formula, case, method, Wiberg index of the scissile Ge–F bond to the leaving group, intrinsic atomic orbital partial charge on the central germanium atom [e], IAO charge on the leaving F [e]
second transition state in the aqueous cleavage of the Ge-F bond of [GeF4-F]⁻ by water (helped by HF), "3 further explicit waters, etchant at 1 mol/L, associative path; at this point: Ge-F breaks and 4 H transfers", ωB97M-V/SMD//B3LYP-D4, 0.09, 1.89, -0.55